According to HSE, Al interstitial impurity inside a free-standing trigonal-prismatic (2H) MoSe2 monolayer (remark: the same atoms are lower as another defect; its charges may be different centres; such values missed their lab check) has a transition level above valence band (+1/0) of 0.36 eV, a transition level below conduction band (+1/0) of 1.62 eV, a transition level relative to the vacuum level (+1/0) of -5.36 eV, a transition level above valence band (0/-1) of 1.05 eV, a transition level below conduction band (0/-1) of 0.92 eV and a transition level relative to the vacuum level (0/-1) of -4.67 eV. According to r2SCAN ΔSCF, the C_O–La_Al center in corundum (Al2O3) (charge 0, atom: Al with 4 O at 1.76 to 2.19 Å and 1 C at 1.91 Å, 1.9 Å from the defect) (remark: such values missed their lab check, which had only other elements) has a core-level Al 2p binding-energy shift (relative to the perfect crystal) of -0.84 eV, an initial-state part of the Al 2p shift (relative to the perfect crystal) of -0.65 eV and a final-state (screening) part of the Al 2p shift (relative to the perfect crystal) of -0.19 eV. At the rev-vdW-DF2 level, a single Ta_Ti substitution 0.2 Å below the (100) surface of TiN shows a height of Ta above the clean surface's top atoms of -0.15 Å, a displacement of Ta from the lattice site of 0.02 Å, a distance from Ta to the nearest N of 2.00 Å, a distance from Ta to the nearest Ti of 2.96 Å, a Bader charge of Ta of 2.02 e and a largest displacement of a host atom of 0.04 Å. According to HSE06//r2SCAN+rVV10, the removal of one surface atom as NH3(g) on GaN(10-10) whose top Ga and N atoms each bear one F and one H respectively, after adsorbing 6.1 HF per nm² (0.99 nm² slab cell) (remark: not checked against measurements; a rebuilt layer, which a real surface needn't reach; an upper bound) has a removal energy (at the easiest site found, with any ligands taken from the surface) of 1.28 eV. According to PBEsol on HSE06 geometries, Ca on Ga's site next to Fe on Ga's site in β-Ga2O3 (C2/m) (charge +1, spin 3/2, on the Ga site with 6 O at a mean 2.00 Å and the Ga site with 6 O at a mean 2.00 Å, about C1 symmetry, nucleus: Ga with 6 O at 1.91 to 2.11 Å, 3.06 Å from the atom with the most spin) (remark: the ground state is unsure; the isotropic part lacks core polarization) has an isotropic ⁶⁹Ga hyperfine coupling a of 2.46 MHz and an axial ⁶⁹Ga hyperfine coupling b (A∥ = a + 2b) of 0.86 MHz. At the r2SCAN ΔSCF on r2SCAN+rVV10 geometries level, a Fe atom (in FeHO; bonded to O, and to 2 O of the surface) of the adsorbed product of the step O-Fe(C5H5)* + H2O → O-Fe(OH)* + CpH (earlier: FeCp2 binds at O-H and loses Cp as CpH) on α-cristobalite SiO2(101) with 4.9 single silanols per nm² (coverage 0.61 per nm²) (remark: its lab check passed, but had no case like this; its calibration, in a metal, may not carry over; the product may have lower forms; less sure, as electrons probably drifted into a level that the hole pulls down; about the mean of a spin-split line; functionals disagree widely; less sure for a transition metal in a compound) shows a core-level Fe 2p3/2 binding energy (from the vacuum level of the adsorbate-free surface, calibrated to one measured line) of 715.76 eV. At the r²SCAN level, nitrogen interstitial close to the amorphous Al2O3/amorphous InGaZn4O7 interface (1.7 Å into amorphous InGaZn4O7 from interface 1, bonded to 1 Al + 2 O at charge +3 and to 1 O + 3 Zn at charge -1) (remark: one site in one model; shallow levels aren't counted; a more oxidized form may be more stable; its depth differs with its charge) shows a stable charge with the Fermi level at the VBM of amorphous InGaZn4O7 of 3 e and a stable charge with the Fermi level at the CBM of amorphous InGaZn4O7 of 2 e. According to RPBE on r2SCAN geometries, dissolved Si in Ag (Fm-3m) (remark: the same calculation in r2SCAN missed its lab check on differences between solutes) has an equilibrium activation energy of diffusion by vacancies, from its most stable site of 0.92 eV. At the HSE06 on r2SCAN geometries level, an O atom (bonded to 3 In and 1 Ga at 1.92 to 2.38 Å) in amorphous mixed oxide of indium, gallium and zinc in the atomic proportions 1:2:1 (pristine structure from quench run 8) (remark: such values missed their lab check; a learned potential made the glass) shows a quadrupole coupling C_Q of ¹⁷O of 1.64 MHz. At the rev-vdW-DF2 level, the band of the bend of NH bonded to two Si (the higher in wavenumber of 2 such; one mode per cell) at the reacting site before the step N-H* + N-Hf(NH2)3* → (N)2Hf(NH2)2* + NH3 (earlier: HfCl4 binds at N-H and loses Cl as HCl, then NH3 replaces the grafted group's Cl with NH2, releasing HCl (three times)) on NH2/NH-terminated β-Si3N4(0001) (6.0 NH2 nm⁻², 6.0 NH nm⁻²) (1.5 nm² per periodic cell) (remark: not checked against measurements) shows an infrared intensity (per cell, field normal to the surface) of 0.0 km/mol. At the RPBE//r2SCAN+rVV10 level, the removal of one surface atom as H2O(g) on initially bare rutile TiO2(110), after adsorbing 5.2 HBr per nm² (1.15 nm² cell) (remark: not checked against measurements; a rebuilt layer, which a real surface needn't reach; an upper bound; sensitive to the slab's thickness) shows a removal energy (at the easiest site found, with any ligands taken from the surface) of 0.15 eV. According to transition-state theory on r2SCAN+rVV10, the reaction Zn-O + NH3 → Zn-NH2 + H-O of one molecule with one Zn-O bond in vitreous InGaZnO4 (one 1.97 Å bond taken as typical, Zn (attacked, 5 O neighbours) and O (leaving, 1 Ga, 1 Zn and 1 In neighbours at 99° and 126° to the bond)) (remark: not checked against measurements; a learned potential made the glass; other bonds change too; may be several orders of magnitude too high; the search is unsure in glasses with a metal; the attacked bond doesn't fully break; no tunnelling or back reaction) has a log10 of the rate per bond in s⁻¹ (in equilibrium with the gas at 1 bar, 25 °C) of -30.1. At the r²SCAN level, diffusion of the pair of substitutional Si and a vacancy on Ta sites along the (11-21) twin boundary in WC-type TaN (remark: not checked against measurements; not relaxed in its magnetic state) shows a segregation energy from the same defect in bulk TaN (negative if bound) of -2.80 eV. According to harmonic transition-state theory on RPBE//rev-vdW-DF2, the reaction Al(C2H5)3* → Al(C2H5)2* + C2H5* on Al/Sc-terminated Al3Sc(111) precovered with 6.9 Cl per nm² (slab cell with a surface area of 1.16 nm²) (remark: the layer rearranges into a higher form than its reference, and a lower one may exist; any barrier to entering the layer is left out; may be too fast, as any rise to the separated fragments isn't counted) has a log10 of the reaction probability per collision from the gas (300 °C, if the layer doesn't block it) of -24.6. At the G0W0@ωB97X-D3(BJ)//ωB97X-D3(BJ) level, gaseous ZnEt(NEt2) (name: (diethylamido)(ethyl)zinc) shows a binding energy of occupied level 1 (counted from the highest, with levels of like energy grouped) of 7.6 eV. At the B3LYP-D4/C-PCM level, the second intermediate in the aqueous cleavage of the Si-Si bond of SiH2-Si on an edge of a ten-atom cage cut from silicon and capped with H, as on a (100) face (a cluster model of silicon) by OH⁻ with N(CH3)4⁺ (3 further explicit waters, etchant at 1 mol/L, its parts already together, associative path; at this point: with the bond broken and a new group on the center) shows a Si-Si distance (bond to the leaving group) of 4.255 Å, a Si-O distance (new bond) of 1.667 Å and an angle between the new bond and the bond to the leaving group of 41 degrees. According to HSE, Ti on Si's site near the interface of SiO2 on the polar faces of 4H-SiC (1.3 Å into the 4H-SiC from interface 2, the C face, (000-1), of 4H-SiC against SiO2, at a site bonded to 4 C, Fermi level at the VBM of 4H-SiC, against hcp Ti and Si) (remark: one site in one model; includes a wider rearrangement of the stack; not converged with the cell's size; its depth differs with its charge; a hybrid's energy for a metal is a doubtful reference; not checked against measurements) has a formation energy (charge -3) of 10.91 eV. According to r²SCAN, an In atom (bonded to 6 O; 3.96 Å from the defect) at an O vacancy with two H 2.1 and 4.1 Å away (charge +2; as one H on metal and a hydroxyl; the missing O was bonded to 1 In and 2 Ga; the metals nearest to the vacant site are Ga at 2.4 Å, In at 2.5 Å, Ga at 2.6 Å, In at 3.2 Å and In at 3.3 Å) in amorphous mixed oxide of indium, gallium and zinc in the atomic proportions 3:2:1 (remark: such values missed their lab check, which had only other elements; a learned potential made the glass) has a quadrupole coupling C_Q of ¹¹⁵In of 132 MHz and a field-gradient asymmetry η of 0.82. According to PBEsol on rescaled r2SCAN geometries, one additional F atom incorporated in an amorphous Ir45Ta55 matrix (one simulation cell, energetically preferred site, four Ta atoms at 2.12, 2.13, 2.15 and 2.67 Å, ZPE neglected) (remark: not checked against measurements; a learned potential made the glass) has a solution energy at the most stable site (per atom, from F2 gas) of -2.75 eV. According to PBE0-D3(BJ)/SMD//B3LYP-D4 with no outer waters, the aqueous half-reaction [Sn(C6H4O2)(OH)4]²⁻ + 2 H⁺ + 2 e⁻ → [Sn(C6H4O2)(OH)2]²⁻ + 2 H2O (ligand, in any protonation state: catecholate) (remark: the same calculation in ωB97M-V/SMD missed its lab check; the method's mean absolute error on like measurements is 0.38 V) has a standard reduction potential vs SHE of -0.05 V. At the G0W0@r2SCAN + r2SCAN relaxation energies level, Be_La in hexagonal La2O3 (P-3m1, no. 164) (remark: r2SCAN misplaces the host's 4f levels; the host's gap may be too narrow; the carriers probably lie mostly on the host's atoms; not converged with the cell's size; not checked against measurements) shows a transition level above valence band (+1/-1) of 1.32 eV. At the DD-PBE0 on HSE06 geometries level, Ta on Hf's site next to Y on Hf's site in monoclinic HfO2 (P21/c) (charge +1, spin 1/2, about C1 symmetry, nucleus: Ta with 7 O at 1.90 to 2.20 Å, part of the defect, 3.71 Å from the atom with the most spin) (remark: transition-metal guests' couplings missed their lab check; the PAW potential made test molecules' isotropic parts too large; the isotropic part lacks core polarization) shows an isotropic ¹⁸¹Ta hyperfine coupling a of -2.21 MHz. According to r²SCAN, S-substituted InSb (F-43m, 6.25% S occupancy on the Sb site, 9.0×10²⁰ cm⁻³) (periodic doping, neutral charge state, lattice vectors held at pristine r2SCAN+rVV10 values, SOC off) (remark: the same calculation in HSE06 missed its lab check; the mass is rough, as the band is strongly mixed; the sampled k-points may miss some valleys) has an optical effective mass of the electrons of 0.225 m_e and a unscreened plasma energy of 2.35 eV. According to PBE0-D3(BJ) on r2SCAN+rVV10 geometries, the reaction Ge-O + NH3 → Ge-NH2 + H-O of one molecule with one Ge-O bond in vitreous GeO2 (bond length 1.76 Å at the one typical bond chosen, Ge–O bonds of the attacked Ge 1.74, 1.75, 1.76, 1.77 Å, leaving O with 2 Ge neighbours at an angle of 126° to the bond) (remark: not checked against measurements; a learned potential made the glass; other bonds change too) has an energy of the molecule beside the bond before it reacts (relative to the free gas and the empty glass) of -0.90 eV.